With DFT (PBEsol), we obtain for RhPt2Al2 (P-3m1) a N(E) within ~0.2 eV of EF of 0.218 states/eV per atom, an arithmetic mean of the Voigt and Reuss shear moduli of 79.29 GPa, a Hill Young's modulus EH of 208.8 GPa, an elastic tensor component C11 of 299.0 GPa, an elastic tensor component C12 of 141.2 GPa and an elastic tensor component C13 of 127.8 GPa.